First-principles data

MgZn3Se4 (space group I-42m) was studied in Boltzmann equation in r2SCAN, where its share of the lattice thermal conductivity that is tunnelling between modes at 300 K by the Boltzmann equation in r2SCAN equals 1.00 %, its ratio of the best direction's lattice thermal conductivity to the worst's at 300 K by the Boltzmann equation in r2SCAN equals 1.00, its lattice thermal conductivity in its worst direction at 300 K by the Boltzmann equation in r2SCAN equals 12.88 W/(m K), its mean width of the phonons, as a share of their frequency, at 300 K by the Boltzmann equation in r2SCAN equals 0.90 % and its mean lattice thermal conductivity in r2SCAN at 300 K equals 12.9 W/(m K).
TlPr₃O₆ (space group Cmc2₁) was studied in Boltzmann equation in r2SCAN, where its share of the lattice thermal conductivity that is tunnelling between modes at 300 K by the Boltzmann equation in r2SCAN equals 10.01 %, its mean width of the phonons, as a share of their frequency, in r2SCAN at 300 K equals 2.4 % and its mean lattice thermal conductivity at 300 K by the Boltzmann equation in r2SCAN equals 3.47 W/(m K).
silicon disulfide (SiS₂) (space group P2₁/c) was studied in Boltzmann equation in r2SCAN+D4, where its share of the lattice thermal conductivity that is tunnelling between modes at 300 K by the Boltzmann equation in r2SCAN equals 2.00 %, its mean lattice thermal conductivity at 300 K by the Boltzmann equation in r2SCAN equals 4.62 W/(m K), its mean width of the phonons, as a share of their frequency, in r2SCAN with dispersion forces at 300 K equals 0.8 %, its lattice thermal conductivity in its worst direction at 300 K by the Boltzmann equation in r2SCAN equals 1.10 W/(m K) and its ratio of the lattice thermal conductivity in r2SCAN with dispersion forces at 300 K in the best direction to that in the worst equals 7.22.
SmGd₃Al₄O₁₂ (space group Pm) was studied in Boltzmann equation in r2SCAN, where its share of the lattice thermal conductivity that is tunnelling between modes at 300 K by the Boltzmann equation in r2SCAN equals 7.32 % and its mean width of the phonons, as a share of their frequency, in r2SCAN at 300 K equals 1.9 %.
W₅N₆ (space group P6₃/mcm) was studied in Boltzmann equation in r2SCAN, where its share of the lattice thermal conductivity that is tunnelling between modes at 300 K by the Boltzmann equation in r2SCAN equals 1.38 % and its mean width of the phonons, as a share of their frequency, at 300 K by the Boltzmann equation in r2SCAN equals 0.24 %.
RaY2F8 (space group C2/m) was studied in Boltzmann equation in r2SCAN, where its share of the lattice thermal conductivity that is tunnelling between modes at 300 K by the Boltzmann equation in r2SCAN equals 13.00 %, its ratio of the best direction's lattice thermal conductivity to the worst's at 300 K by the Boltzmann equation in r2SCAN equals 1.40, its lattice thermal conductivity in its worst direction at 300 K by the Boltzmann equation in r2SCAN equals 2.45 W/(m K), its mean width of the phonons, as a share of their frequency, at 300 K by the Boltzmann equation in r2SCAN equals 3.10 % and its mean lattice thermal conductivity in r2SCAN at 300 K equals 2.89 W/(m K).